[r²SCAN+U+rVV10] Pr2CuFeO6 (space group P21/c): volumetric mass density = 7.11 g/cm3, decomposition energy ΔE_d (compound minus competing phases) = -10 meV/atom